Computed values

crystal & system & method & remark & result \\
\hline
dissociation of Mo(HCl)N* into MoN* and HCl* on Mo/N-terminated β-Mo$_2$N(001) & - & harmonic transition-state theory on r2SCAN+rVV10//rev-vdW-DF2 & the same calculation in rev-vdW-DF2 missed its lab check on barriers & log10 of the rate constant of the forward reaction in s⁻¹ at 200 °C 8.3; log10 of the rate constant of the forward reaction in s⁻¹ at 300 °C 9.1; log10 of the rate constant of the forward reaction in s⁻¹ at 400 °C 9.6; log10 k$_b$ (s⁻¹ per site, unit coverages) at 300 °C 11.4 \\
amorphous In-Ga-O with In:Ga = 1:1 & O atom (bonded to 2 In and 1 Ga; 2.37 Å from the defect) at interstitial H (charge -1; as H on metal; nearest metals Ga at 1.6 Å, In at 1.9 Å, Ga at 2.7 Å, In at 2.9 Å and Ga at 3.0 Å) & r²SCAN & such values missed their lab check; a learned potential made the glass; usually not the lowest form at this charge & C_Q (e²qQ/h) of ¹⁷O 3.40 MHz; η (EFG) 0.29 \\
bare CoSi2(111), ending in a Si-Co-Si trilayer & N atom (bonded to 2 C and Ti, and to Si of the surface; one of 3 alike) of intact adsorbed Ti(NMe2)4, coverage 0.91 per nm² & RPBE ΔSCF on r2SCAN+rVV10 geometries & not checked against measurements & ΔBE(N 1s) relative to N bound to 2 C and Ti in TDMAT vapor, with the surface's pre-adsorption work function φ added 1.20 eV \\
amorphous oxide with a metal composition of In:Ga:Zn = 1:1:4 & Zn atom (bonded to 4 O; 3.80 Å from the defect) at an O vacancy holding one H (charge +1; as H on metal; the missing O was bonded to 1 In and 3 Zn; nearest metals Zn at 1.9 Å, Zn at 1.9 Å, Zn at 1.9 Å, In at 2.4 Å and Zn at 3.4 Å) & r²SCAN & such values missed their lab check; a learned potential made the glass & nuclear quadrupole coupling constant C_Q of ⁶⁷Zn -13.5 MHz; η (EFG) 0.62 \\